DFT results

thallium mercury beryllium fluoride (Tl2HgBe2F8) (R-3m) by r2SCAN+rVV10 → hole mass (in the ab plane) 3.9 m_e, hole mass (along c) 4.2 m_e
cesium calcium titanium bromide (CsCaTiBr6) (C2) by r2SCAN+U+rVV10 → hole mass (at 9° from a) 5.2 m_e, hole mass (along b) 11 m_e, hole mass (at 9° from the normal to the ab plane) 18 m_e
ZnSnSbAs (R3m) by r2SCAN+rVV10 → hole mass (in the ab plane) 0.18 m_e, hole mass (along c) 0.82 m_e
strontium hafnium tin oxide (Sr4Hf3SnO12) (P-1) by r²SCAN → hole mass (at 18° from [1−10]) 3.4 m_e, hole mass (at 17° from the normal to the ab plane) 4.0 m_e, hole mass (at 25° from [110]) 5.3 m_e
BaAg3F6 (Cmmm) by r²SCAN → hole mass (along a) 2.2 m_e, hole mass (along b) 23 m_e, hole mass (along c) 27 m_e
TlPbCoCl5 (C2/c) by r2SCAN+U+rVV10 → hole mass (at 6° from c) 2.0 m_e, hole mass (at 6° from the normal to the bc plane) 5.8 m_e, hole mass (along b) 7.0 m_e
rubidium silver fluoride (Rb2Ag2F7) (P-1) by r²SCAN → hole mass (at 8° from [01−1]) 32 m_e
C6H4N2S3 (Cc) by r2SCAN+rVV10 → hole mass (along b) 5.6 m_e, hole mass (at 15° from the normal to the bc plane) 11 m_e, hole mass (at 15° from c) 22 m_e